First-principles data

Y2TiSnO6 [Ima2] by r²SCAN+rVV10 -> mass density 5.61 g/cm³, E_compound − E_competing phases 154 meV atom⁻¹, E_coh per atom 6.61 eV/atom
Os2HfSi [No. 225] by r²SCAN+rVV10 -> mass density 16.55 g/cm³, E_compound − E_competing phases 161 meV atom⁻¹, E_coh per atom 7.70 eV/atom
TaNbGe2As6 [C2/m] by r²SCAN+rVV10 -> mass density 7.58 g/cm³, E_compound − E_competing phases 101 meV atom⁻¹, E_coh per atom 4.44 eV/atom, total density of states (TDOS) at EF 0.18 per eV per atom
HfZr3W2Re6 [No. 8] by r²SCAN -> mass density 15.24 g/cm³, E_compound − E_competing phases -2 meV atom⁻¹, E_coh per atom 7.41 eV/atom, total density of states (TDOS) at EF 0.85 per eV per atom